Calculated properties

Task: estimate the HSE06 result for tetragonal KInSb2 (P4_2/mnm, no. 136).
Answer: calculated smallest valence-to-conduction band separation at the same k-point 1.34 eV and calculated Eg^SOC 0.84 eV

Task: estimate the HSE06 result for orthorhombic BaMg2N2 (Pnma, no. 62).
Answer: calculated smallest valence-to-conduction band separation at the same k-point 2.90 eV and calculated Eg^SOC 2.89 eV

Task: estimate the HSE06 result for Mg2CdBe2Te5 (P21).
Answer: calculated smallest valence-to-conduction band separation at the same k-point 3.17 eV and calculated Eg^SOC 2.83 eV

Task: estimate the HSE06 result for tetragonal CaPa2HfO8 (P-42m, no. 111).
Answer: calculated smallest valence-to-conduction band separation at the same k-point 4.71 eV

Q: What does HSE06 give for monoclinic Sc(O2)(OH)·3H2O (Cm, no. 8)?
A: The calculated smallest valence-to-conduction band separation at the same k-point is 5.38 eV.

Q: What does HSE06 give for RaCu2TiS4 (P3121)?
A: The calculated smallest valence-to-conduction band separation at the same k-point is 2.25 eV and the calculated Eg^SOC is 2.20 eV.

Task: estimate the HSE06 result for monoclinic AgCuSb2S4 (P2_1/m, no. 11).
Answer: calculated smallest valence-to-conduction band separation at the same k-point 1.69 eV

Task: estimate the HSE06 result for monoclinic Ti4Ta2O13 (C2/m, no. 12).
Answer: calculated smallest valence-to-conduction band separation at the same k-point 4.17 eV

Q: What does HSE06 give for BaAcMgFeO5 (P4mm)?
A: The calculated smallest valence-to-conduction band separation at the same k-point is 3.59 eV, the crystallographic density Dx is 6.84 g cm⁻³ and the decomposition energy (negative if stable) is 45 meV per atom.

Task: estimate the r2SCAN result for rhombohedral Al8C3N4 (R3m, no. 160).
Answer: calculated smallest valence-to-conduction band separation at the same k-point 1.52 eV

Task: estimate the HSE06 result for Bi2CdGeS6 (Pmn21).
Answer: calculated smallest valence-to-conduction band separation at the same k-point 2.81 eV and calculated Eg^SOC 1.84 eV

Q: What does HSE06 give for Ac3Si6N11 (P-421m)?
A: The calculated smallest valence-to-conduction band separation at the same k-point is 4.55 eV and the calculated Eg^SOC is 4.39 eV.

Q: What does HSE06 give for tetragonal KLi2SbTe4 (I-42m, no. 121)?
A: The calculated smallest valence-to-conduction band separation at the same k-point is 0.82 eV and the calculated Eg^SOC is 0.81 eV.

Q: What does HSE06 give for monoclinic GdZn3N16H32SeCl7 (Pm, no. 6)?
A: The calculated smallest valence-to-conduction band separation at the same k-point is 4.43 eV.

Task: estimate the HSE06 result for rhombohedral NaSc6RuI12 (R-3, no. 148).
Answer: calculated smallest valence-to-conduction band separation at the same k-point 1.16 eV

Task: estimate the HSE06 result for orthorhombic Ba2AlSbTe2 (Pnma, no. 62).
Answer: calculated smallest valence-to-conduction band separation at the same k-point 0.92 eV and calculated Eg^SOC 0.83 eV